[DFT (PBEsol)] (110) Rh2CoSe6 surface [C2/m], slab thickness = 10.7 Å: mean distance to the nearest neighbour = 2.353 Å, distance between the film's outermost nuclei = 10.10 Å, shortest distance between two atoms = 2.266 Å
[DFT (PBEsol)] (010) ordered Ge0.75Si0.25C surface [Cm], slab thickness = 6.5 Å: mean distance to the nearest neighbour = 1.732 Å, distance between the film's outermost nuclei = 6.043 Å, shortest distance between two atoms = 1.407 Å
[r2SCAN meta-GGA] Zr3Ta2C5 [C2/m], (100) surface, 9.3 Å film: mean distance to the nearest neighbour = 2.139 Å, distance between the film's outermost nuclei = 8.117 Å, shortest distance between two atoms = 2.026 Å
[DFT (PBEsol)] (10-10) YRuCo2Ga4 surface [R-3m], slab thickness = 4.7 Å: mean distance to the nearest neighbour = 2.466 Å, distance between the film's outermost nuclei = 4.321 Å, shortest distance between two atoms = 2.365 Å